First-principles data

[PBEsol+DMFT] tetragonal CsLiMnTe2 [#119], substitutional Ga impurity at the Mn site, 1 in 5 (remark: not the ground state): max. long-lived d moment (PM state) = 4.799 μB, maximum equal-time d-shell moment = 4.820 μB
[PBEsol+DMFT] tetragonal Fe5Pt2Rh [#139]: max. long-lived d moment (PM state) = 2.180 μB, maximum equal-time d-shell moment = 2.576 μB
[PBEsol+DMFT] tetragonal CoPt (110) [#129], 7.6 Å film: max. long-lived d moment (PM state) = 1.675 μB, maximum equal-time d-shell moment = 1.936 μB, effective mass enhancement = 4.246
[PBEsol+DMFT] rhombohedral Ba2NiPt [#160]: max. long-lived d moment (PM state) = 0.190 μB, maximum equal-time d-shell moment = 0.957 μB
[PBEsol+DMFT] orthorhombic Br2I2Nb [#71], substitutional S impurity at the Br site, 1 in 12: max. long-lived d moment (PM state) = 0.694 μB, maximum equal-time d-shell moment = 1.712 μB
[PBEsol+DMFT] B2 RuTi: max. long-lived d moment (PM state) = 0.034 μB, maximum equal-time d-shell moment = 1.556 μB
[PBEsol+DMFT] tetragonal AuIn4Ni [#123]: max. long-lived d moment (PM state) = 0.040 μB, maximum equal-time d-shell moment = 0.949 μB, effective mass enhancement = 1.076
[PBEsol+DMFT] orthorhombic Al3CoNi3 [#44]: max. long-lived d moment (PM state) = 0.709 μB, maximum equal-time d-shell moment = 1.515 μB, effective mass enhancement = 1.857
[PBEsol+DMFT] trigonal BaO6RhTe [#149]: max. long-lived d moment (PM state) = 0.802 μB, maximum equal-time d-shell moment = 1.409 μB
[PBEsol+DMFT] Ba2CuO3 [Immm], Be substituting for Cu, 1 in 5 (remark: doubtful: the result may have an error that comes from the set-up or the analysis): max. long-lived d moment (PM state) = 0.017 μB, maximum equal-time d-shell moment = 0.358 μB
[PBEsol+DMFT] trigonal Cl6KNiRh [#149]: max. long-lived d moment (PM state) = 1.861 μB, maximum equal-time d-shell moment = 1.900 μB
[PBEsol+DMFT] GeNiTi, thin (110)-oriented layer, about 8 Å thick (on the ordered crystal's own axes): max. long-lived d moment (PM state) = 0.210 μB, maximum equal-time d-shell moment = 1.627 μB
[PBEsol+DMFT] tetragonal GaGeMn [#129], substitutional Re impurity at the Mn site, 1 in 8: max. long-lived d moment (PM state) = 2.474 μB, maximum equal-time d-shell moment = 2.907 μB
[PBEsol+DMFT] cubic PdTi2Zn [#216]: max. long-lived d moment (PM state) = 1.227 μB, maximum equal-time d-shell moment = 2.004 μB
[PBEsol+DMFT] tetragonal CoFeSn4 [#97], neutral Sn-on-Fe antisite defect, 24-atom cell: max. long-lived d moment (PM state) = 1.147 μB, maximum equal-time d-shell moment = 2.029 μB
[PBEsol+DMFT] orthorhombic AlOTi3 (110) [#63], 5.8 Å film: max. long-lived d moment (PM state) = 0.409 μB, maximum equal-time d-shell moment = 1.663 μB, effective mass enhancement = 1.330
[PBEsol+DMFT] orthorhombic CuPd4 [#69]: max. long-lived d moment (PM state) = 0.119 μB, maximum equal-time d-shell moment = 0.710 μB, effective mass enhancement = 1.179
[PBEsol+DMFT] NiAs-type IrSn, substitutional Mn impurity at the Ir site, 5.56% Mn: max. long-lived d moment (PM state) = 3.591 μB, maximum equal-time d-shell moment = 3.721 μB
[PBEsol+DMFT] rhombohedral Mg4MnN8Ta3 [#166]: max. long-lived d moment (PM state) = 4.563 μB, maximum equal-time d-shell moment = 4.613 μB
[PBEsol+DMFT] Ru4FeIr4 [I4/mmm], (101) surface, 10.2 Å film: max. long-lived d moment (PM state) = 1.956 μB, maximum equal-time d-shell moment = 2.485 μB, effective mass enhancement = 1.882
[PBEsol+DMFT] rhombohedral AsCr3Cu2S8 [#166]: max. long-lived d moment (PM state) = 2.995 μB, maximum equal-time d-shell moment = 3.249 μB
[PBEsol+DMFT] CrPd2Au [P4/mmm]: max. long-lived d moment (PM state) = 4.304 μB, maximum equal-time d-shell moment = 4.397 μB
[PBEsol+DMFT] CaYNi2As2 [P-3m1], Zr substituting for Ca, 1 in 4: max. long-lived d moment (PM state) = 0.043 μB, maximum equal-time d-shell moment = 0.953 μB
[PBEsol+DMFT] Mn2AlSi [I4/mmm], (100) surface, 3.7 Å film: max. long-lived d moment (PM state) = 3.242 μB, maximum equal-time d-shell moment = 3.438 μB